DFT results

Task: estimate the r2SCAN-L result for CuO (space group P4_2/mmc, #131) (+1.5% (110) biaxial strain).
Answer: DOS near E_F (about ±0.2 eV) 0.566 states/eV per atom, Fermi-surface average of v_F 2.907 10⁵ m/s, E(ε) − E(0) 1.966 meV/atom and mean biaxial stress (tension positive) 1.938 GPa

Task: estimate the QSGW result for TlNbF8 (space group Amm2).
Answer: calculated minimum vertical band gap 7.202 eV

Task: estimate the PBEsol result for MoPt3Co2 (space group P-6m2).
Answer: heat of formation -0.05 eV/atom

Q: What does PET-OMAD-S (machine-learned potential) give for HgIr7 (space group Fm-3m, #225) (remark: without LO-TO splitting)?
A: The ω_max(Γ) is 212 cm⁻¹.

Q: What does rev-vdW-DF2 give for AlNb2 (space group I4/mmm, #139)?
A: The DOS near E_F (about ±0.2 eV) is 1.057 states/eV per atom and the Fermi-surface average of v_F is 2.865 10⁵ m/s.

Task: estimate the rigid-ion Morse (force field) result for Al2ZrO5 (space group Cmcm).
Answer: lowest zone-center optical phonon frequency (negative if imaginary) 105.2 cm⁻¹

Q: What does PBEsol give for USSe (space group Pnma, #62) ([100] axis strained uniaxially by +1%)?
A: The a-axis length is 7.244 Å, the cell length b is 3.984 Å, the lattice parameter c is 8.516 Å, the density is 9.434 g/cc, the mean NN distance is 2.782 Å and the shortest bond length from Se to its first coordination sphere is 2.981 Å.

Q: What does PBEsol give for CsGeN (space group P4/nmm, #129)?
A: The B_0 is 9 GPa.

Q: What does rev-vdW-DF2 give for GaAs5 (space group Cc, #9) (at a pressure of 6 GPa)?
A: The volume is 19.4 Å³ per atom.

Q: What does r2SCAN give for LaLu2NbO7 (space group Cmcm)?
A: The heat of formation is -3.66 eV/atom.

Q: What does PBEsol0 give for Al6GaP4As3 (space group R3m, #160)?
A: The calculated minimum vertical band gap is 3.195 eV.

Task: estimate the PET-OMAD-S (machine-learned potential) result for CdSnSTe (space group P21/m).
Answer: volume 25.2 Å³ per atom

Q: What does LDA give for Si3C2Ge (space group C222) (remark: doubtful: it includes the strain energy of another functional's geometry)?
A: The heat of formation is 0.22 eV/atom.

Task: estimate the HSE06 result for Bi3SbTe6 (space group R3m).
Answer: calculated minimum vertical band gap 0.715 eV

Task: estimate the r2SCAN result for Y3O4At (space group P4/mmm, #123) (keeping the La3O4At lattice).
Answer: absorption edge at α = 10 μm⁻¹ 3.504 eV, optical reflectivity at a wavelength of 589 nm 14.76 %, index of refraction n for 589 nm light 2.248, optical constant k at λ = 589 nm 0.000, index of refraction n for 193 nm light 2.124 and optical constant k at λ = 193 nm 1.258

Task: estimate the PBEsol result for SnHgCuAgSe4 (space group Aem2, #39).
Answer: heat of formation -0.18 eV/atom